Ge5SnSiC5 (space group Pm), -0.5% uniaxial deformation along [010]
functional: PBEsol
distance from C to its farthest first-shell neighbor: 2.097 Å
mean ε_trans: 0.071 %